Formula & Symmetry & Case & Method & Remark & Result \\
\hline
monoclinic HfO2 & P21/c & Sn on Hf's site next to a vacancy of O, charge +1, spin 1/2, on the O site with 3 Hf at a mean 2.08 Å, about C1 symmetry, nucleus: O with 3 Hf at 2.12 to 2.23 Å and 1 Sn at 2.27 Å, 2.27 Å from the atom with the most spin & r²SCAN on HSE06 geometries & this charge is never the stable one; in a test radical the isotropic part was over 25% off the all-electron value & isotropic part of the ¹⁷O hyperfine tensor -38.6 MHz; electron–nuclear dipolar coupling constant T for ¹⁷O (A∥ = A_iso + 2T) -6.95 MHz \\
α-quartz SiO2 & P3_221, No. 154 & Cu-B pair (Cu_i–B_Si), charge +1, spin 1/2, about C1 symmetry, nucleus: O with 2 Si at 1.65 to 1.66 Å, 2.44 Å from the atom with the most spin & PBEsol on HSE06 geometries & - & isotropic part of the ¹⁷O hyperfine tensor -23.9 MHz; electron–nuclear dipolar coupling constant T for ¹⁷O (A∥ = A_iso + 2T) -9.33 MHz; e²qQ/h for ¹⁷O -4.59 MHz; spin density integrated over the atom's Voronoi cell 0.054 electrons \\